Computed values

formula, symmetry, system, functional, V/N [Å³/atom]
Al3Co, No. 221, uniaxial [111] strain of +2.4%, SevenNet-l3i5 (machine-learned potential), 14